Computed values

Task: estimate the r²SCAN+rVV10 result for MoO2Cl2 adsorbed on a full inhibitor layer of dichlorodimethylsilane (bound by SiMe2Cl2 → SiC2H6* + 2 Cl*; 2.0 per nm²) on W(110) (clean surface) (1.48 nm² cell) (remark: not checked against measurements; the inhibitors move aside, over an unknown barrier).
Answer: E_ads of the molecule (negative = bound) -3.11 eV

Q: What does B3LYP-D4/C-PCM give for the second transition state of the Si-N bond-breaking wet-etch reaction of Si(OH)₃-NHSiH₃ (SiN_x cluster model) with aqueous HF₂⁻ (3 further explicit waters, etchant at 1 mol/L, associative path; at this point: 2 H transfers)?
A: The Si–N_LG distance (LG: leaving group) is 1.823 Å and the imaginary-mode frequency νi (magnitude) is 863 cm-1.

Q: What does GGA-PBEsol give for Gd-substituted wurtzite Al₀.₈₃Sc₀.₁₇N (2.08% cation-site substitution) (stress-free, one quasi-random Al39Sc8GdN48 cell, uniform polarization reversal through the layered hexagonal structure)?
A: The half the switched polarization along c is 121.6 μC/cm².

Task: estimate the B2GP-PLYP-D3(BJ)//ωB97X-D3(BJ) result for the gas-phase dissociative ionization e⁻ + RuCpH → RuH⁺ + Cp + 2 e⁻ (remark: not checked against measurements; a ground state's spin is unsure).
Answer: thermodynamic threshold energy at 0 K 12.27 eV

Q: What does PBE0-D3(BJ)//ωB97X-D3(BJ) give for the reaction of SnCl₄ with SiH₄ to form Sn(SiH₃)Cl₃ and HCl in the gas phase (remark: not checked against measurements)?
A: The ΔHr(T = 298 K) is 22.9 kJ mol⁻¹.

Q: What does harmonic transition-state theory on optB88-vdW//rev-vdW-DF2 give for the elementary step SiCl₃N(CH₃)₂* + * → SiCl₂N(CH₃)₂* + Cl* on TaSi₂(101̄2) with Si termination (remark: the same calculation in rev-vdW-DF2 missed its lab check on barriers)?
A: The log₁₀ of the forward rate constant kf (s⁻¹) at 200 °C is 4.3, the log₁₀ of the forward rate constant kf (s⁻¹) at 300 °C is 5.6, the log₁₀ of the forward rate constant kf (s⁻¹) at 400 °C is 6.5, the log10 of the site-normalized backward rate constant in s⁻¹ at unit coverages, 300 °C is -4.3 and the base-10 logarithm of the reactive sticking coefficient at 300 °C is -5.2.

Q: What does LAK with a full core hole on r²SCAN geometries give for an O atom (of a hydroxyl; neighbours Ga at 1.89 Å (which has 5 O), In at 2.08 Å (5 O); H at 1.013 Å; 1.01 Å from the defect) at interstitial H (charge +1; as a hydroxyl; nearest metals Ga at 2.5 Å, In at 2.6 Å, In at 2.7 Å, In at 2.9 Å and Ga at 2.9 Å) in non-crystalline InGaZnO₄ (1 eV broadening, energy scale calibrated to ZnO's measured peak) (remark: not checked against measurements; a learned potential made the glass; includes a lasting rearrangement of the glass)?
A: The oxygen K-edge photoabsorption cross section at peak 1 of 3 is 0.84 Mb, the σ_peak (O K-edge, 2nd of 3 peaks) is 1.12 Mb and the oxygen K-edge X-ray absorption cross section at peak 3 of 3 is 0.45 Mb.

Q: What does r²SCAN give for the As_Ce defect in ceria (ceric oxide) (Fm3̄m)?
A: The nearest-neighbour As–O distance, charge state +1 is 1.74 Å and the magnitude of the As displacement from its lattice site for defect charge +1 is 0.00 Å.

Task: estimate the HSE06 (partly with r²SCAN force constants) + T-matrix and Boltzmann transport result for a vanadium-on-aluminum substitution in aluminium arsenide (AlAs) (neutral, 2 unpaired electrons, 1e20 defects/cm³) (remark: the same calculation in r2SCAN missed its lab check; leaves out scattering by the defect's spin or reorientation).
Answer: mean rate of pure mass-difference scattering of phonons by defects at 0.5 THz 0.0016 ns⁻¹, mean rate of pure mass-difference scattering of phonons by defects at 1 THz 0.031 ns⁻¹, mean rate of pure mass-difference scattering of phonons by defects at 1.5 THz 0.21 ns⁻¹, mean rate of pure mass-difference scattering of phonons by defects at 2 THz 1.2 ns⁻¹, mean rate of pure mass-difference scattering of phonons by defects at 3 THz 9.2 ns⁻¹ and mean rate of pure mass-difference scattering of phonons by defects at 4 THz 5.8 ns⁻¹

Q: What does DD-PBE0 on HSE06 geometries give for the N_O–N_O pair in monoclinic hafnium(IV) oxide (charge +2, spin 1, on the O site with 3 Hf at a mean 2.08 Å and the O site with 3 Hf at a mean 2.08 Å, about C1 symmetry, nucleus: Hf with 6 O at 2.03 to 2.27 Å and 1 N at 2.33 Å, 3.11 Å from the atom with the most spin, mean of 2 alike) (remark: the isotropic part lacks core polarization)?
A: The A_iso(¹⁷⁷Hf) is 34.0 MHz and the dipolar ¹⁷⁷Hf hyperfine coupling constant T (A∥ = a_iso + 2T) is 3.20 MHz.

Q: What does RPBE//rev-vdW-DF2 give for NO adsorbed on Al-terminated γ-TiAl(110) (remark: the same calculation in rev-vdW-DF2 missed its lab check)?
A: The binding energy to the surface (negative if bound) is -2.85 eV and the formation energy taking NH₃(g), H₂O(g) and H₂(g) as reference states is 1.25 eV.

Q: What does HISS give for a-In-Ga-Zn-O (In:Ga:Zn = 10:1:1) containing an F_i defect (at a site where it rests at charge -1 as a fluoride ion, with F bonded to In at 2.16 Å, In at 2.33 Å, In at 2.52 Å, Fermi level at the conduction band minimum, against ½F2) (remark: a learned potential made the glass; not checked against measurements; one site in one model)?
A: The formation energy at charge -1 is -3.48 eV.

Q: What does r²SCAN-D4//ωB97X-D3(BJ) give for the gas-phase dissociation Ta(NtBu)Cl → TaCl + NtBu (remark: not checked against measurements; includes a large, rough spin-orbit shift; a ground state's spin is unsure)?
A: The BDE(0 K) is 6.10 eV.

Task: estimate the r²SCAN on r²SCAN+rVV10 geometries result for an N atom (in C6H18HfN3; bonded to 2 C and Hf; one of 2 alike) of the adsorbed product of the step O-H* + Hf(NMe2)4 → O-Hf(NMe2)3* + HNMe2 on hydroxylated β-Ga2O3(010), with 5.8 terminal OH and 5.8 bridging OH per nm² (coverage 0.73 per nm²) (remark: the product may have lower forms).
Answer: ground-state QTAIM charge of N -1.28 e, q_Bader(N) with the core hole (hole charge included) -1.20 e, ΔN_Bader of the adsorbate (core-hole state minus ground state, overestimates charge transfer) 0.17 and range of initial-state N 1s core-level shifts among like atoms (max − min) 0.24 eV

Task: estimate the r²SCAN + T-matrix result for the Znᵢ defect in elemental silicon (Si) (charge +1, 1 unpaired electron) (remark: not checked against measurements; leaves out scattering by the defect's spin or reorientation).
Answer: ν_res for phonon scattering 2.6 THz

Task: estimate the LAK result for interstitial H in a stack of amorphous Al₂O₃ between Mo(110) electrodes with 6.2 more O per nm² (5.0 Å from the electrode's outer plane at interface 1, in the amorphous Al2O3, 8.9×10¹³ per cm²) (remark: one site in one model).
Answer: number of electrons transferred from the defect to the electrode (Bader) 0.24 and atoms-in-molecules (AIM) net charge on the hydrogen atom 0.61 e

Task: estimate the HSE result for Sn on Ga's site with added F near the interface of amorphous Al2O3 on amorphous InGaZnO4 (0.6 Å into the amorphous InGaZnO4 from interface 1) (remark: one site in one model).
Answer: integrated spin density in charge state +2 0.00 μB

Q: What does GGA-PBEsol give for L10 PtZn (P4/mmm) (remark: not checked against measurements)?
A: The ħ²ω_p² (Drude, E ∥ a) is 45.4 eV² and the square of the intraband plasma energy along the c axis is 77.8 eV².

Q: What does r²SCAN-D4//ωB97X-D3(BJ) give for the gas-phase dissociative electron attachment e⁻ + HfCp2(OMe)2 → HfCp(OMe)2 + Cp⁻ (remark: not checked against measurements)?
A: The thermodynamic threshold energy at 0 K is 1.76 eV.

Task: estimate the optB88-vdW//PBE0-D3(BJ) result for the gas-phase reaction Co(tmeda)Cl2 → Co(tmeda)Cl + Cl (tmeda: tetramethylethylenediamine) (remark: not checked against measurements).
Answer: ΔHr(T = 298 K) 378.6 kJ mol⁻¹

Q: What does HSE give for the Oᵢ defect in zincblende GeSi (ordered model, neutral) (remark: from a small supercell, whose images affect the defect strongly)?
A: The distance between O and its nearest Si neighbour is 1.60 Å, the distance between O and its nearest Ge neighbour is 1.79 Å, the interatomic distance r_O–Ge (2nd nearest Ge) is 2.84 Å, the interatomic distance r_O–Si (2nd nearest Si) is 3.01 Å and the O–Si distance (3rd nearest Si atom) is 3.06 Å.

Task: estimate the r²SCAN+rVV10 result for pseudomorphic Os on Mg(0001) (3 monolayers).
Answer: surface work function 4.54 eV, shortest distance between the first layer and substrate Mg atoms 2.77 Å, magnitude of the topmost atomic layer's Hirshfeld magnetic moment per atom (spin only) 0.00 μB and top-layer d-band centroid relative to the Fermi energy -1.41 eV

Q: What does GGA-PBEsol give for Cu/Cu(111), single adatom at an A-type step with alternating Cu and Mg edge atoms (remark: the same calculation in r2SCAN+rVV10 missed its lab check on metal adatoms; the adatom is metastable, as it's lower once it enters or rearranges the surface; the added element's arrangement is assumed)?
A: The ΔE_ads at the bottom of the step, from the free atom (negative for exothermic adsorption) is -3.705 eV.

Q: What does ωB97X-D3(BJ) give for gaseous Mo(O)Et⁻ (triplet, anion of: ethyloxomolybdenum) (remark: a ground state's spin is unsure)?
A: The vibrational zero-point energy is 1.776 eV.